Compound, Space group, Case, Functional, Remark, Harmonic average of the effective mass of holes over crystal directions [m₀]
C12H6N2O2S2, "P21/c, no. 14", at 2 GPa, rev-vdW-DF2, doubtful, 5.712